α-cristobalite SiO2(101) with 4.9 single silanols per nm², etch step (*O)3HfF + HF(g) + H2O(g) → (*O)2HfF2···*OH + H2O(g) (HF adding across the Hf-O back bond, with H2O as the proton's relay; Hf in place of the reacting Si atom), 1.63 nm² cell by r2SCAN+rVV10 (remark: not checked against measurements; a better way to the gas may need less) -> desorption energy of the gas-phase product 0.88 eV
Si(100)-(2×1), with one NH2 and one H on each dimer, and every NH2 on the same side of the row, etch step (*Si)2(*SiH)Si(NH2) + HF(g) + H2O(g) → (*Si)(*SiH)SiF(NH2) + *SiH + H2O(g) (HF breaking the Si-Si back bond, with H2O as the proton's relay), 1.18 nm² cell by HSE06-D3(BJ)//r2SCAN+rVV10 (remark: not checked against measurements; a better way to the gas may need less) -> desorption energy of the gas-phase product 0.34 eV